First-principles data

Within r2SCAN+rVV10, a shorted capacitor of polar (Pca21) Hf0.5Zr0.5O2 (001) between Si-ended CoSi2(001) electrodes (8 cation planes thick, ordered alloy, fluorite-type CoSi2 strained to fit the film, abrupt single-domain model, polarization counted from cubic fluorite, with 1/2 O removed and 1/2 N added for each outermost cation at its top interface, polarized away from the top interface, at the interface that the polarization points away from) (remark: not checked against measurements; the electrode is strained by up to 5.1%) is found to have a N_contacts/A for Hf(film)–Si(electrode) of 11.4 per nm², a min. contact length (film Hf to electrode Si) of 2.88 Å, an avg. contact length, film Hf to electrode Si of 3.20 Å, a N_contacts/A for Zr(film)–Si(electrode) of 11.4 per nm², a min. contact length (film Zr to electrode Si) of 3.00 Å and an avg. contact length, film Zr to electrode Si of 3.21 Å.